gas-phase dissociative ionization e⁻ + RhCp(C2H4)(CO) → RhCp(C2H4) + CO⁺ + 2 e⁻
functional: ωB97M-V//ωB97X-D3(BJ)
remark: not checked against measurements
thermochemical reaction threshold ΔE(0 K): 16.14 eV